Calculated properties

When a vacancy on the hydrogen sublattice in Na2Mg2NiH6 (Pnma) (Wyckoff position 8d at (0.22, 0.48, 0.87)) is calculated with r2SCAN with HSE06 band edges, the unpaired electron count at charge +1 is 0.00, the unpaired electron count at charge 0 is 1 and the unpaired electron count at charge -1 is 0.00.
When beryllium incorporated on the boron sublattice next to beryllium incorporated on the boron sublattice in zincblende boron nitride is calculated with PBE0, the transition level ε(-/2-) measured from the VBM is 1.71 eV.
When a selenium-on-zinc antisite in Zn2SnSe4 (I-4) (Wyckoff 2c, x = 0, y = 0.5, z = 0.25, in the chemical potential limit that most favors the defect) is calculated with r2SCAN+rVV10 with HSE06 band edges, the defect formation energy at mid-gap is 1.55 eV.
We ran r2SCAN+rVV10 with HSE06 band edges on Cr on In's site in In2AlAs3 (I-4m2) and found that its unpaired electron count at charge +1 is 2, its unpaired electron count at charge 0 is 3 and its unpaired electron count at charge -1 is 4.
When selenium incorporated on the antimony sublattice in half-Heusler TaRuSb (at the chemical potential limit most favorable to the defect) is calculated with r2SCAN with HSE06 band edges (remark: further charges may be stable), the ΔE_f(q = +1) with the Fermi energy at the VBM is 0.54 eV and the ΔE_f(q = 0) with the Fermi energy at the VBM is 1.83 eV.
When interstitial Ti in tetragonal BaTiO3 (P4mm) is calculated with DFT-HSE06 (remark: By its imaginary polar vibration the perfect crystal would distort at 0 K, and these numbers are for the undistorted form), the zero-phonon energy for hole capture at a centre of charge +3 is 2.17 eV, the reorganisation energy λ for hole capture by a centre of charge +3 is 1.04 eV, the mean phonon energy ħω for hole capture at q = +3 is 58 meV, the classical barrier height E_b for nonradiative h⁺ capture at q = +3 is 0.31 eV, the free-to-bound emission peak (radiative hole capture, initial q = +3) is 1.13 eV and the luminescence band width at 300 K for capture of a hole by the defect with charge +3 is 0.64 eV.
When a (11-20)-oriented surface of HgCdS2 (R3m) (HgCdS2 termination above HgCdS2, from the bulk band edges) is calculated with DFT-HSE06, the electron affinity is 5.16 eV.
We ran DFT-HSE06 on the nitrogen self-interstitial next to oxygen incorporated on the nitrogen sublattice in wurtzite aluminum nitride and found that its μ_spin(q = 0) is 0 Bohr magnetons.
We ran DFT-HSE06 on the (110) surface of InTeS (P21/c) (ending in Te over 2 S, from the bulk band edges) and found that its electron affinity is 4.77 eV.
We ran DFT-r2SCAN on a (001)-oriented surface of gadolinium aluminate perovskite (Pnma) (2 O termination above O) and found that its calculated band gap at the surface is 3.90 eV.
When a (013)-oriented surface of Ba4TeSe2S (Imma) (half a layer of Ba termination above Te2SeS, from the bulk band edges) is calculated with r2SCAN+rVV10, the electron affinity is 1.95 eV.
When a (100)-oriented surface of Sr3Ir4Sn4 (I-43m) (half a layer of Sr termination above 2 Ir) is calculated with DFT-r2SCAN, the averaged surface energy E_surf is 1.20 J/m2 and the average isotropic surface stress (positive = tensile) is 0.2 N/m.